DFT results

10^17.2 cm⁻³ Ga-doped Si–5 at.% Ge grown at a temperature of 450 °C by VASP (PBEsol) (remark: an upper limit) => log10 of the compensating charge concentration in cm⁻³ 12
monoclinic ordered PdIn0.5Al0.5(100) slab in P21 by learned potential, on a structure that it relaxed and DFT didn't => machine-learning force field (MLFF) adsorption energy ΔE_ads of H at a geometry relaxed only with the MLFF 0.23 eV, E_ads of CO (MLIP energy and geometry, no DFT relaxation) -0.74 eV, machine-learning force field (MLFF) ΔE_ads(H) − ΔE_ads(CO) after MLFF relaxation with no DFT refinement 0.96 eV
Rh3In3Sn4 in Im-3m, (110) surface, another cut by r2SCAN meta-GGA => γ_surf 1.04 J m⁻²
3C-SiC(111) Si face with a mixed CN/Sb (2:1) termination at a strain of −2% by DFT (PBEsol) => grafting reaction energy 0.524 eV per site
Hf2Sb in C2/m by r²SCAN+rVV10 => net magnetization 0.00 Bohr magnetons per atom
HfO2: polar orthorhombic HfO2 with 1 La, 1 O, 1 Y and 2 H added, and 2 Hf removed, in charge state −2, structure 9e12b0 by r2SCAN meta-GGA => energy relative to the starting structure -2.19 eV
TlBiF8 in P1 by r²SCAN+rVV10 => volumetric mass density 5.48 g/cc, decomposition energy (negative if stable) 37 meV/atom, E_coh per atom 3.18 eV/atom
hexagonal radium thorium gold silicide RaTh2Au2Si4 in P-6m2 by DFT (PBE) => cell volume per atom 23.8 Å3/atom
SnF4 in I4/mmm by optB86b-vdW => volumetric mass density 4.83 g/cc, decomposition energy (negative if stable) -449 meV/atom; vs lab value: density 4.78 g/cm³ (292 K)
KPaO3 in Pm-3m by r2SCAN meta-GGA => shear modulus 68 GPa, modulus of elasticity in tension 176 GPa
BP, doped with 10^18.1 cm⁻³ Be, grown at 1100 °C with anion share 0.58 and 10^−1 bar of hydrogen, annealed at 700 °C by VASP (PBEsol with hybrid band edges) => decimal logarithm of the hole number density per cubic centimetre 17.87, acceptor ionization energy 0.0792 eV, base-10 logarithm of the equilibrium solubility in cm⁻³ 18.81, supersaturation expressed as a chemical potential difference -0.362 eV
tetragonal lanthanum aluminum germanide LaAlGe(110) slab in I41md by DFT (PBE) => γ_surf 0.93 J m⁻²